- RuIr3 [P4/mmm], Pd substituting for Ir (next to 8 Ir and 4 Ru), 1 in 24: r2SCAN density of states within about 0.4 eV of the Fermi energy 0.899 states/eV per atom
- monoclinic Co<sub>4</sub>Hf<sub>3</sub>Ge<sub>2</sub>Si<sub>2</sub> [C2/m, #12], Sc-on-Hf substitution (6-fold site), 1 out of 9: HSE06 density of states within about 0.4 eV of the Fermi energy 0.358 states/eV per atom
- MoN [P63/mmc], Zn substituting for Mo (site 1 of 2), 6.25% Zn: PBEsol density of states within about 0.4 eV of the Fermi energy 0.368 states/eV per atom
- tetragonal Zn<sub>2</sub>RuY [I4/mmm, #139], Ga-on-Zn substitution, 1 out of 16: r2SCAN density of states within about 0.4 eV of the Fermi energy 0.371 states/eV per atom
- rhombohedral NbTa<sub>2</sub>CrC<sub>4</sub> [R3m, #160], Mn-on-Nb substitution, 1 out of 4: PBEsol (remark: doubtful: this method may have relaxed the cell to another structure than the given one) density of states within about 0.4 eV of the Fermi energy 0.451 states/eV per atom, spin polarisation in the vicinity of the Fermi level 22.92 %, net spin magnetisation per cell 3.611 Bohr magnetons, largest single-site spin moment (m<sub>max</sub>) 1.057 Bohr magnetons
- tetragonal Mo<sub>2</sub>W<sub>3</sub>Si<sub>10</sub> [I4/mmm, #139], As-on-Si substitution (site 3 of 5), 10% As substitution: rMGGAC density of states within about 0.4 eV of the Fermi energy 0.160 states/eV per atom
- trigonal Al<sub>3</sub>NiRhIr [P3m1, #156]: rev-vdW-DF2 density of states within about 0.4 eV of the Fermi energy 0.499 states/eV per atom
- orthorhombic AlFe<sub>3</sub> [Immm, #71]: LDA density of states within about 0.4 eV of the Fermi energy 1.205 states/eV per atom, spin polarisation in the vicinity of the Fermi level -2.78 %, largest single-site spin moment (m<sub>max</sub>) 2.177 Bohr magnetons; vs experiment: AlFe3 (D03, Fm-3m): ordered moment 1.46 μB (for Fe, 298 K, A site, neutron diffraction)
- trigonal Ni<sub>2</sub>CoV<sub>3</sub>Si<sub>3</sub> [P3m1, #156], As-on-Si substitution (site 2 of 3), 1 out of 12: WC density of states within about 0.4 eV of the Fermi energy 0.806 states/eV per atom, spin polarisation in the vicinity of the Fermi level -2.39 %, net spin magnetisation per cell 7.552 Bohr magnetons, largest single-site spin moment (m<sub>max</sub>) 1.201 Bohr magnetons
- rhombohedral Nb<sub>3</sub>TaCa<sub>3</sub>N<sub>8</sub> [R-3m, #166], P-on-N substitution (3-fold site), 12.5% P substitution: MN15-L density of states within about 0.4 eV of the Fermi energy 0.257 states/eV per atom
- rhombohedral Ga<sub>4</sub>Pd<sub>2</sub>RhBa [R-3m, #166], neutral Ga vacancy defect (13-fold site), supercell of 32 atoms: HSE06 density of states within about 0.4 eV of the Fermi energy 0.356 states/eV per atom
- tetragonal SnAgPd<sub>2</sub> [P4/mmm, #123], Au-on-Pd substitution, 1 out of 16: LDA density of states within about 0.4 eV of the Fermi energy 0.467 states/eV per atom
- alpha-Sn [Fd-3m], Na substituting for Sn, 1 in 32: PBEsol density of states within about 0.4 eV of the Fermi energy 0.303 states/eV per atom
- HfRh4NiZn2 [P4/mmm], neutral Zn vacancy (site 2 of 2), 32-atom cell: PBEsol density of states within about 0.4 eV of the Fermi energy 0.839 states/eV per atom, spin polarisation in the vicinity of the Fermi level -17.84 %, net spin magnetisation per cell 7.35 Bohr magnetons, largest single-site spin moment (m<sub>max</sub>) 0.906 Bohr magnetons
- hexagonal Y<sub>5</sub>Ge<sub>3</sub> [P6<sub>3</sub>/mcm, #193], Sn-on-Ge substitution, 1 out of 12: HSE06 density of states within about 0.4 eV of the Fermi energy 0.420 states/eV per atom
- hexagonal VWTa<sub>2</sub>S<sub>8</sub> [P-6m2, #187], P-on-S substitution (site 4 of 4), 1 out of 24: r²SCAN-L density of states within about 0.4 eV of the Fermi energy 0.439 states/eV per atom, largest single-site spin moment (m<sub>max</sub>) 0.981 Bohr magnetons
- hexagonal Zn<sub>3</sub>RhCa<sub>2</sub> [P6<sub>3</sub>/mmc, #194]: r2SCAN density of states within about 0.4 eV of the Fermi energy 0.485 states/eV per atom
- cubic GaFe<sub>3</sub> [Pm-3n, #223], Cd-on-Ga substitution, 1 out of 8: BEEF-vdW density of states within about 0.4 eV of the Fermi energy 0.679 states/eV per atom, spin polarisation in the vicinity of the Fermi level -22.86 %, net spin magnetisation per cell 52.46 Bohr magnetons, largest single-site spin moment (m<sub>max</sub>) 2.284 Bohr magnetons
- monoclinic ZnSc<sub>6</sub>Se<sub>5</sub> [C2/m, #12], neutral Se vacancy defect (site 1 of 3), supercell of 36 atoms: r²SCAN+SOC density of states within about 0.4 eV of the Fermi energy 0.422 states/eV per atom
- MgCu5 [F-43m], Zn substituting for Mg, 1 in 4: r2SCAN density of states within about 0.4 eV of the Fermi energy 0.322 states/eV per atom
- hexagonal In<sub>3</sub>PdRh<sub>2</sub>Mg<sub>3</sub> [P-62m, #189]: LDA density of states within about 0.4 eV of the Fermi energy 0.445 states/eV per atom
- Sc5ZrRh6 [C2/m], Pd substituting for Rh (next to 6 Sc and 2 Zr), 1 in 18: HSE06 density of states within about 0.4 eV of the Fermi energy 0.400 states/eV per atom
- tetragonal Al<sub>6</sub>Ni<sub>3</sub>Pt<sub>2</sub>Ir [P4mm, #99], neutral Pt vacancy defect (next to 8 Al, 1 Ni and 5 Pt), supercell of 48 atoms: r2SCAN (remark: doubtful: a reported test of magnetic order or of stability may not show what is said of it) density of states within about 0.4 eV of the Fermi energy 0.358 states/eV per atom
- trigonal GaPdLa [P31m, #157]: rev-vdW-DF2 density of states within about 0.4 eV of the Fermi energy 0.617 states/eV per atom